Q: What does r2SCAN+rVV10 give for Ta2Mo (102) [I4/mmm]?
A: The work function is 4.44 eV.

Task: estimate the r2SCAN+rVV10 result for the Cl interstitial in BiIn4Te3 [I4/mmm] (remark: with the framework broken).
Answer: binding energy of one added Cl atom -0.24 eV

Q: What does DFT (r2SCAN) give for the (013) surface of TiTaSi [Fddd]?
A: The work function is 4.31 eV.

Task: estimate the hybrid DFT (HSE06) result for LaMgAg [P-62m].
Answer: calculated band gap 0.00 eV

Q: What does DFT (r2SCAN) give for Mn2Co3Si [P-3m1]?
A: The energy of formation is -0.37 eV per atom.

Q: What does DFT (r2SCAN) give for Ca7FeRu16O48 (0001) [P-31m]?
A: The surface energy is 0.84 J/m².

Task: estimate the r2SCAN+U result for TiF3 [C2/c].
Answer: shear modulus 23 GPa and Young's modulus 48 GPa

Task: estimate the r2SCAN+U result for CaMn3(P2O7)2 (010) [P21/c].
Answer: surface energy 0.75 J/m²

Task: estimate the the study of adsorption in HSE06 (starting from r2SCAN's structures) result for CsY3Cu2Te6 (20-1) [C2/m].
Answer: adsorption energy of CO by HSE06 -0.43 eV

Q: What does hybrid DFT (HSE06) give for GdTiSbO6 [Pna21]?
A: The volume is 11.9 Å³ per atom.

Q: What does r2SCAN+rVV10 give for a neutral Zn vacancy in MgZn2Se3 [Cc] (Zn-rich)?
A: The defect formation energy is 4.07 eV.

Task: estimate the r2SCAN+rVV10 result for Mg5In3 [Fmmm].
Answer: energy of formation -0.12 eV per atom

Task: estimate the DFT (r2SCAN) result for Li4Zr3S8 [R-3m].
Answer: volume 20.4 Å³ per atom

Task: estimate the r2SCAN+rVV10 result for Ba3Bi5 [Fdd2].
Answer: net moment 0.00 μB per atom

Q: What does DFT (r2SCAN) give for Ba3Mn2IrO9 [R-3m]?
A: The volume is 13.3 Å³ per atom.

Q: What does r2SCAN+rVV10 give for SiTe [P-3m1]?
A: The density is 5.01 g/cm³, the energy above competing phases is 133 meV/atom, the cohesive energy is 3.61 eV/atom and the states at Fermi level is 0.07 per eV per atom.